Simulation summary

1. Ag3Zn3Al [P6_3/m]: DFT-PBEsol DOS within ~0.4 eV of E_F 0.234 states/eV per atom
2. rock-salt ScSe, point defect Nb_Sc, 1 in 16: DFT (LDA) DOS within ~0.4 eV of E_F 0.645 states/eV per atom
3. HfZr3N4 [P-6m2], neutral Hf-on-Zr antisite (site 2 of 2), 32-atom cell: rev-vdW-DF2 DOS within ~0.4 eV of E_F 0.269 states/eV per atom
4. TiNi2Cu [P4/mmm]: optB86b-vdW DOS within ~0.4 eV of E_F 0.561 states/eV per atom
5. W2Ag2CuAl3 [P4mm]: DFT (LDA) DOS within ~0.4 eV of E_F 0.604 states/eV per atom
6. La8AuZn2 [P-1], neutral Zn vacancy, 33-atom cell: DFT-r2SCAN DOS within ~0.4 eV of E_F 1.147 states/eV per atom
7. ZrW2 [P6_3/mmc]: DFT-r2SCAN DOS within ~0.4 eV of E_F 0.531 states/eV per atom, shear modulus (VRH average) 87.89 GPa, Young's modulus E in the Hill approximation 232.8 GPa, C11 358.0 GPa, C12 154.8 GPa, C13 155.4 GPa
8. In4Bi2SeS [F222]: DFT-PBEsol DOS within ~0.4 eV of E_F 0.319 states/eV per atom, enthalpy of mixing ΔH_mix from the I41/amd end members In2BiSe and In2BiS 1.720 meV atom⁻¹
9. WC-type MoC: DFT (LDA) DOS within ~0.4 eV of E_F 0.232 states/eV per atom
10. Sc3SiC [Pm-3m], point defect In_Si, 25% In: revTPSS DOS within ~0.4 eV of E_F 0.366 states/eV per atom
11. Heusler FeCo2Ga: TASK DOS within ~0.4 eV of E_F 0.474 states/eV per atom, electron spin polarization in an energy window around E_F -28.20 %, largest atomic spin magnetic moment 3.055 μB
12. Ca2Pt3InAl4 [P-4m2]: DFT-HSE06 DOS within ~0.4 eV of E_F 0.392 states/eV per atom
13. Sc3Sn3Si2 [P-62m]: DFT-PBEsol DOS within ~0.4 eV of E_F 0.585 states/eV per atom
14. ZrRhNiIn [F-43m]: optB88-vdW DOS within ~0.4 eV of E_F 0.795 states/eV per atom
15. Cu2ZnAlSe4 [I-42m], point defect Ga_Al, 1 in 4: DFT-r2SCAN DOS within ~0.4 eV of E_F 0.496 states/eV per atom
16. Ca2PtGe3 [P6/mmm], point defect Ga_Ge, 1 in 12: DFT-HSE06 DOS within ~0.4 eV of E_F 0.248 states/eV per atom